Simulation summary

r2SCAN meta-GGA predicts that the 193Ir nuclear gamma resonance (NGR) spectrum of MgNb2Ir2 [P4/mbm, No. 127] has an isomer shift against Ir metal (Ir) of 1.64 mm/s.
r2SCAN meta-GGA gives the 193Ir nuclear gamma resonance (NGR) spectrum of MnNi6Ir [P4/mmm, No. 123] an isomer shift against Ir metal (Ir) of 1.01 mm/s.
r2SCAN meta-GGA gives the 193Ir Mössbauer spectrum of VNiRhIr [Pmmm] an isomer shift against Ir metal (Ir) of 1.14 mm/s.
r2SCAN meta-GGA predicts that the 193Ir nuclear gamma resonance (NGR) spectrum of SrCa2IrO6 [P2_1/c, No. 14] has an isomer shift against Ir metal (Ir) of 0.95 mm/s.
r2SCAN meta-GGA predicts that the 193Ir nuclear gamma resonance (NGR) spectrum of La3Ir2PtZn3 [P-62m, No. 189] has an isomer shift against Ir metal (Ir) of 2.29 mm/s.
r2SCAN meta-GGA gives the 193Ir Mössbauer spectrum of IrAuB [Fddd] an isomer shift against Ir metal (Ir) of -0.22 mm/s.
r2SCAN meta-GGA gives the 193Ir nuclear gamma resonance (NGR) spectrum of Zr2TcIr [Fm-3m, No. 225] an isomer shift against Ir metal (Ir) of 1.44 mm/s and a quadrupole splitting (Ir) of 0.00 mm/s.
r2SCAN meta-GGA gives the 193Ir Mössbauer spectrum of BaIrO3 [Cmcm] an isomer shift against Ir metal (Ir) of -0.92 mm/s.
r2SCAN meta-GGA gives the 193Ir nuclear gamma resonance (NGR) spectrum of Sr3Ir4Al4 [I-43m, No. 217] an isomer shift against Ir metal (Ir) of 0.47 mm/s.
r2SCAN meta-GGA gives the 193Ir nuclear gamma resonance (NGR) spectrum of CaIrCuSi2 [I-4m2, No. 119] an isomer shift against Ir metal (Ir) of 0.50 mm/s.
r2SCAN meta-GGA predicts that the 193Ir Mössbauer spectrum of ZrIrZn [Cmcm] has an isomer shift against Ir metal (Ir) of 1.55 mm/s.
r2SCAN meta-GGA gives the 193Ir nuclear gamma resonance (NGR) spectrum of CrRh2Ir [Amm2, No. 38] an isomer shift against Ir metal (Ir) of 0.90 mm/s.
r2SCAN meta-GGA gives the 193Ir Mössbauer spectrum of LaIr2Zn9 [I41/amd] an isomer shift against Ir metal (Ir) of -0.01 mm/s.
r2SCAN meta-GGA gives the 193Ir nuclear gamma resonance (NGR) spectrum of Li2Ti2Ir2GaSi [P-4m2, No. 115] an isomer shift against Ir metal (Ir) of 1.17 mm/s.
r2SCAN meta-GGA predicts that the 193Ir nuclear gamma resonance (NGR) spectrum of SrIr2Zn3 [Cmcm, No. 63] has an isomer shift against Ir metal (Ir) of -0.04 mm/s.
r2SCAN meta-GGA gives the 193Ir Mössbauer spectrum of IrPt4Cu3 [I4/mmm] an isomer shift against Ir metal (Ir) of -0.38 mm/s.
r2SCAN meta-GGA predicts that the 193Ir Mössbauer spectrum of KIrTeO6 [Imma] has an isomer shift against Ir metal (Ir) of -0.09 mm/s.
r2SCAN meta-GGA gives the 193Ir nuclear gamma resonance (NGR) spectrum of Ba3YIrO6 [R-3c, No. 167] an isomer shift against Ir metal (Ir) of -1.81 mm/s.
r2SCAN meta-GGA predicts that the 193Ir nuclear gamma resonance (NGR) spectrum of YRuIrGe2 [I-4m2, No. 119] has an isomer shift against Ir metal (Ir) of -0.49 mm/s.
r2SCAN meta-GGA predicts that the 193Ir nuclear gamma resonance (NGR) spectrum of LaIr2Al9 [I4_1/amd, No. 141] has an isomer shift against Ir metal (Ir) of 0.46 mm/s.
r2SCAN meta-GGA predicts that the 193Ir nuclear gamma resonance (NGR) spectrum of LaRh2IrB [P4/mmm, No. 123] has an isomer shift against Ir metal (Ir) of 0.10 mm/s.
r2SCAN meta-GGA gives the 193Ir nuclear gamma resonance (NGR) spectrum of BaIrZn3 [P4/nmm, No. 129] an isomer shift against Ir metal (Ir) of 0.46 mm/s.
r2SCAN meta-GGA gives the 193Ir nuclear gamma resonance (NGR) spectrum of LaIr4Si2 [P4_2/mnm, No. 136] an isomer shift against Ir metal (Ir) of -0.15 mm/s.
r2SCAN meta-GGA predicts that the 193Ir Mössbauer spectrum of K2Pr2IrO7 [R-3c] has an isomer shift against Ir metal (Ir) of 1.08 mm/s.